At the r2SCAN+rVV10 level, amorphous Si83Mg17 oxynitride with 19% N (remark: a learned potential made the glass) shows a density of 2.552 g/cm³, a Young's modulus of 98.9 GPa, a mean coordination of the cations of 4.08, a mean bond length of 1.725 Å and a formation energy of -2.54 eV/atom.